DFT results

NbMo (space group Pm-3m) / WC (remark: doubtful: it includes the strain energy of another functional's geometry) / formation energy: -0.13 eV atom⁻¹
Nb3S4 (space group P63/m) / LDA (remark: doubtful: it includes the strain energy of another functional's geometry) / formation energy: -1.34 eV atom⁻¹
BaSrGe2N4 (space group I-4) / SCAN (remark: doubtful: it includes the strain energy of another functional's geometry) / formation energy: -0.62 eV atom⁻¹
Mg3Zr2TaZn3Sn3 (space group P-1) / GGA-PBEsol / formation energy: -0.20 eV atom⁻¹